DFT results

formula	functional	longest Si-Cl distance [Å]
gaseous cyclo[C(CH2CH3)(SiCl3)CHCHCHCH]	PBE0-D3(BJ)	2.05